r²SCAN+rVV10 run on RbTlF2 [Amm2], 1 + 1 superlattice finished: Rb–neighbour distance averaged over the 5 closest atoms = 2.760 Å